Calculated properties

ZrPtS2Se2 (Pm); optB88-vdW; calculated band gap Eg: 0.33 eV